First-principles data

- C7H13Cl3HgN2 [Cc]: HSE06 calculated energy band gap 4.48 eV
- Na2CdBr2Cl2 [Cmmm]: r2SCAN+rVV10 calculated energy band gap 3.73 eV
- AgCuCdSiSe4 [I-4]: HSE06 calculated energy band gap 1.38 eV
- Na3Ag3ZnCl8 [R-3m]: HSE06 calculated energy band gap 4.24 eV
- WMn2Pd9 [P4/mmm]: r2SCAN calculated energy band gap 0.00 eV
- Ho3Ga5O12 [Ia-3d]: r2SCAN (remark: 4f levels left out) calculated energy band gap 4.24 eV
- Ba3GdRu2O9 [P63/mmc]: HSE06 calculated energy band gap 1.42 eV
- BaSrCr2O8 [R-3]: HSE06 calculated energy band gap 4.59 eV
- rubidium gold telluride RbAuTe [P63/mmc]: HSE06 calculated energy band gap 0.00 eV
- RbC2O2 [C2/m]: HSE06 calculated energy band gap 4.20 eV
- Yb(H2PO2)3 [C2/m]: HSE06 calculated energy band gap 4.82 eV
- ZnBeTe2 [Pmn21]: HSE06 calculated energy band gap 2.63 eV
- V2SnC MAX phase [P63/mmc]: r2SCAN calculated energy band gap 0.00 eV
- HoTmO2(CN2) [P3m1]: HSE06 (remark: 4f levels left out) calculated energy band gap 5.24 eV
- manganese niobium fluoride MnNbF6 [P-1]: HSE06 calculated energy band gap 2.35 eV
- CmSeBr [P21/c]: r2SCAN+rVV10 calculated energy band gap 2.36 eV
- ordered TiI1.5Cl1.5 [Pm]: HSE06 calculated energy band gap 2.28 eV
- UHBr2 [P63/mmc]: HSE06 calculated energy band gap 2.18 eV
- ordered Rb0.5Na0.5Br [R-3m]: HSE06 calculated energy band gap 5.36 eV
- Ni2ZrSnO6 [R3]: HSE06 calculated energy band gap 4.65 eV
- intermetallic Ca2Mg3Zn4 [C2/m]: r2SCAN calculated energy band gap 0.00 eV
- intermetallic Zr2Zn2Ga [Cmmm]: r2SCAN calculated energy band gap 0.00 eV
- Ca2GeTe3 [Immm]: HSE06 calculated energy band gap 1.59 eV
- intermetallic TaRuIrZn [F-43m]: HSE06 calculated energy band gap 0.17 eV